Simulation summary

IrO2 (110)–1L WS2 interface by r²SCAN+rVV10 → W_ad (unrelaxed) 0.577 J m⁻², interfacial spacing 2.15 angstrom, contact work function 6.01 eV, E_vac(with sheet) − E_vac(without sheet) -0.663 eV
monolayer WSi2N4 on Mg(10-10) by r²SCAN+rVV10 → W_ad (unrelaxed) 0.235 J m⁻², interfacial spacing 3.50 angstrom, contact work function 3.68 eV, E_vac(with sheet) − E_vac(without sheet) -0.380 eV
monolayer Sb2Te3 on TaS2 by r²SCAN+rVV10 → W_ad (unrelaxed) 0.323 J m⁻², interfacial spacing 3.28 angstrom, contact work function 6.13 eV, E_vac(with sheet) − E_vac(without sheet) -1.10 eV
RuO2 (110)–1L ZrS2 interface by r²SCAN+rVV10 → W_ad (unrelaxed) 0.329 J m⁻², interfacial spacing 2.41 angstrom, contact work function 5.52 eV, E_vac(with sheet) − E_vac(without sheet) 0.0794 eV
Bi (0001)–1L MoTe2 interface by r²SCAN+rVV10 → W_ad (unrelaxed) 0.302 J m⁻², interfacial spacing 3.43 angstrom, contact work function 4.22 eV, E_vac(with sheet) − E_vac(without sheet) -0.195 eV
Pd (111)–1L PbI2 interface by r²SCAN+rVV10 (remark: the sheet didn't stay whole) → W_ad (unrelaxed) 1.18 J m⁻², interfacial spacing 2.42 angstrom, contact work function 5.32 eV, E_vac(with sheet) − E_vac(without sheet) -0.524 eV
NbC (100)–1L Sb2Te3 interface by r²SCAN+rVV10 (remark: the sheet didn't stay whole) → W_ad (unrelaxed) 0.663 J m⁻², interfacial spacing 2.99 angstrom, contact work function 3.76 eV, E_vac(with sheet) − E_vac(without sheet) 0.389 eV
Zn (0001)–1L MoSe2 interface by r²SCAN+rVV10 → W_ad (unrelaxed) 0.447 J m⁻², interfacial spacing 3.21 angstrom, contact work function 4.31 eV, E_vac(with sheet) − E_vac(without sheet) 0.126 eV
monolayer MoSSe (Se side down) on Au(111) by r²SCAN+rVV10 → W_ad (unrelaxed) 0.620 J m⁻², interfacial spacing 2.98 angstrom, contact work function 5.34 eV, E_vac(with sheet) − E_vac(without sheet) -0.0362 eV
Td-MoTe2–1L MoSe2 interface by r²SCAN+rVV10 → W_ad (unrelaxed) 0.274 J m⁻², interfacial spacing 3.50 angstrom, contact work function 4.72 eV, E_vac(with sheet) − E_vac(without sheet) 0.0614 eV
monolayer MoTe2 on ZrN(100) by r²SCAN+rVV10 → W_ad (unrelaxed) 1.14 J m⁻², interfacial spacing 3.14 angstrom, contact work function 2.20 eV, E_vac(with sheet) − E_vac(without sheet) 1.94 eV
monolayer Sb2Te3 on Nb2CS2 by r²SCAN+rVV10 → W_ad (unrelaxed) 0.307 J m⁻², interfacial spacing 3.33 angstrom, contact work function 5.69 eV, E_vac(with sheet) − E_vac(without sheet) -0.700 eV